First-principles data

DFT (LDA) predicts that bcc Fe (Im$\bar{3}$m) has an average DOS within approximately ±0.2 eV of the Fermi level of 1.044 states/eV per atom, an average electron speed at the Fermi level of 4.201 10⁵ m/s, a spin polarisation in the vicinity of the Fermi level of 29.99 %, a shear modulus (VRH average) of 118.7 GPa, a polycrystalline Young's modulus (Hill) of 308.0 GPa and a C$_{11}$ of 362.5 GPa. As measured, it has a shear modulus of 82 GPa (polycrystal, electrolytic), a Young's modulus of 211.4 GPa (293 K, soft iron) and a C11 of 237 GPa (α, bcc, single crystal, 298 K).
DFT-PBEsol predicts that Mn2CoPd (P4/mmm) has an average DOS within approximately ±0.2 eV of the Fermi level of 0.530 states/eV per atom, an average electron speed at the Fermi level of 3.333 10⁵ m/s and a largest single-site spin moment (m$_{max}$) of 3.399 Bohr magnetons.
BLYP gives WTiSi$_{2}$ (Pmc2$_{1}$) (uniaxial strain ∥ [010]: +0.75%) an average DOS within approximately ±0.2 eV of the Fermi level of 0.723 states/eV per atom.
DFT-PBE predicts that TaGe (P6$_{3}$/mmc) has an average DOS within approximately ±0.2 eV of the Fermi level of 0.841 states/eV per atom and an average electron speed at the Fermi level of 4.084 10⁵ m/s.
SCAN gives CoFe (P$\bar{6}$m2) an average DOS within approximately ±0.2 eV of the Fermi level of 1.639 states/eV per atom and an average electron speed at the Fermi level of 2.612 10⁵ m/s.
DFT-PBE predicts that LiRhNiBi (F-43m) has an average DOS within approximately ±0.2 eV of the Fermi level of 0.869 states/eV per atom and an average electron speed at the Fermi level of 3.490 10⁵ m/s.
DFT-r2SCAN gives Ru (+0.75% isotropic strain within the (10$\bar{1}$0) plane) an average DOS within approximately ±0.2 eV of the Fermi level of 0.801 states/eV per atom, an average electron speed at the Fermi level of 6.584 10⁵ m/s, an E$_{strained}$ − E$_{unstrained}$ of 3.256 meV/atom and an average in-plane normal stress (+ tensile, − compressive) of 5.212 GPa.
DFT-PBE gives MgPb$_{3}$ (Pm$\bar{3}$m) (fixed MgIn$_{3}$ cell) an average DOS within approximately ±0.2 eV of the Fermi level of 0.349 states/eV per atom.
DFT-PBEsol predicts that YC2 (P6/mmm) (on the lattice of YB2) has an average DOS within approximately ±0.2 eV of the Fermi level of 0.456 states/eV per atom.
DFT-PBEsol gives Ni$_{3}$AgCuIn (P$\bar{6}$m2) (P = 10 GPa) an average DOS within approximately ±0.2 eV of the Fermi level of 0.599 states/eV per atom.
DFT-PBEsol gives HfTa$_{2}$NbN$_{4}$ (P$\bar{6}$m2) (+1.2% isotropic strain within the (0001) plane) an average DOS within approximately ±0.2 eV of the Fermi level of 0.210 states/eV per atom, an E$_{strained}$ − E$_{unstrained}$ of 6.787 meV/atom and an average in-plane normal stress (+ tensile, − compressive) of 8.482 GPa.
DFT-PBEsol predicts that AgAuSn$_{8}$ (C222) has an average DOS within approximately ±0.2 eV of the Fermi level of 0.448 states/eV per atom.
DFT-PBE gives Pt2GeSi (Pmn21) an average DOS within approximately ±0.2 eV of the Fermi level of 0.229 states/eV per atom.
PBE+D3(BJ) predicts that NbMoSSe3 (P3m1) (-1% uniaxial strain along [1-100]) has an average DOS within approximately ±0.2 eV of the Fermi level of 0.465 states/eV per atom, an E$_{strained}$ − E$_{unstrained}$ of 1.050 meV/atom and a uniaxial normal stress (compression negative) of -1.555 GPa.
DFT-PBEsol predicts that MgLa$_{2}$Ni$_{2}$ (P4/mbm) (+1% isotropic strain within the (001) plane) (remark: doubtful) has an average DOS within approximately ±0.2 eV of the Fermi level of 0.796 states/eV per atom and an E$_{strained}$ − E$_{unstrained}$ of 1.309 meV/atom.
DFT (LDA) gives In$_{2}$Sb$_{2}$Se$_{3}$Te$_{3}$ (Imm2) (uniaxial strain ∥ [001]: -3%) an average DOS within approximately ±0.2 eV of the Fermi level of 0.385 states/eV per atom, an E$_{strained}$ − E$_{unstrained}$ of 3.409 meV/atom and a uniaxial normal stress (compression negative) of -1.358 GPa.
DFT-PBEsol gives L12 Ni$_{3}$Mn (+1% isotropic strain within the (111) plane) an average DOS within approximately ±0.2 eV of the Fermi level of 1.113 states/eV per atom, a spin polarisation in the vicinity of the Fermi level of 8.33 %, a largest single-site spin moment (m$_{max}$) of 3.097 Bohr magnetons, an E$_{strained}$ − E$_{unstrained}$ of 2.842 meV/atom and an average in-plane normal stress (+ tensile, − compressive) of 4.278 GPa. In experiments on unstrained Ni3Mn (Cu3Au type, ordered, Pm-3m), the ordered moment is 3.18 μB (for Mn, 298 K, neutron diffraction).
DFT-PBEsol predicts that Au2Sn (P63/mmc) has an average DOS within approximately ±0.2 eV of the Fermi level of 0.312 states/eV per atom.
DFT-PBEsol gives FeRu (R-3m) (remark: not the ground state) an average DOS within approximately ±0.2 eV of the Fermi level of 1.222 states/eV per atom, an average electron speed at the Fermi level of 3.939 10⁵ m/s and a spin polarisation in the vicinity of the Fermi level of 3.99 %.
DFT-PBE gives Na$_{2}$Zn (I4/mcm) an average DOS within approximately ±0.2 eV of the Fermi level of 0.422 states/eV per atom.
DFT-PBE predicts that Co$_{3}$Pd$_{2}$Ge$_{2}$Si$_{3}$ (Cmmm) (P = 8 GPa) has an average DOS within approximately ±0.2 eV of the Fermi level of 0.655 states/eV per atom.
DFT-PBEsol predicts that MAX-phase Mo$_{2}$GaC (+2.4% isotropic strain within the (0001) plane) has an average DOS within approximately ±0.2 eV of the Fermi level of 0.576 states/eV per atom and an average in-plane normal stress (+ tensile, − compressive) of 5.120 GPa.
r²SCAN+rVV10 predicts that Mn$_{2}$Fe$_{2}$PtNi$_{5}$ (P4mm) has an average DOS within approximately ±0.2 eV of the Fermi level of 0.736 states/eV per atom, a spin polarisation in the vicinity of the Fermi level of -60.91 % and a largest single-site spin moment (m$_{max}$) of 3.658 Bohr magnetons.
DFT-PBEsol gives V$_{3}$MoO$_{6}$ (R3) (+1.6% isotropic strain within the (0001) plane) an average DOS within approximately ±0.2 eV of the Fermi level of 0.384 states/eV per atom, a spin polarisation in the vicinity of the Fermi level of 53.19 %, a largest single-site spin moment (m$_{max}$) of 1.237 Bohr magnetons, an E$_{strained}$ − E$_{unstrained}$ of 4.048 meV/atom and an average in-plane normal stress (+ tensile, − compressive) of 4.154 GPa.
revTPSS predicts that YAu$_{2}$Tl (Fm$\bar{3}$m) (P = 0.5 GPa) has an average DOS within approximately ±0.2 eV of the Fermi level of 0.429 states/eV per atom and an average electron speed at the Fermi level of 8.616 10⁵ m/s.
GFN1-xTB (tight binding) predicts that R8 Ge (R-3) (+2% biaxial strain in the (0001) plane) has an average DOS within approximately ±0.2 eV of the Fermi level of 0.094 states/eV per atom, an E$_{strained}$ − E$_{unstrained}$ of 6.711 meV/atom and an average in-plane normal stress (+ tensile, − compressive) of 2.262 GPa.
rSCAN gives TaNb$_{3}$ (Fm$\bar{3}$m) an average DOS within approximately ±0.2 eV of the Fermi level of 1.388 states/eV per atom and an average electron speed at the Fermi level of 5.623 10⁵ m/s.
DFT (LDA) gives SrNbO2Se (P4/mmm) (at 15 GPa) (remark: doubtful) an average DOS within approximately ±0.2 eV of the Fermi level of 0.261 states/eV per atom.
DFT-PBE gives monoclinic MoCoSc₂O₆ (C2/m, No. 12) (remark: doubtful) an average DOS within approximately ±0.2 eV of the Fermi level of 0.428 states/eV per atom, a spin polarisation in the vicinity of the Fermi level of -99.79 % and a largest single-site spin moment (m$_{max}$) of 2.171 Bohr magnetons.
DFT-r2SCAN predicts that Hf$_{2}$W (Cmmm) has an average DOS within approximately ±0.2 eV of the Fermi level of 1.265 states/eV per atom.
DFT-r2SCAN predicts that CaCoNiBi2 (I-4m2) has an average DOS within approximately ±0.2 eV of the Fermi level of 0.468 states/eV per atom, a spin polarisation in the vicinity of the Fermi level of -22.89 % and a largest single-site spin moment (m$_{max}$) of 1.487 Bohr magnetons.
DFT (LDA) predicts that TaMoS$_{2}$Se$_{2}$ (P3m1) has an average DOS within approximately ±0.2 eV of the Fermi level of 0.442 states/eV per atom.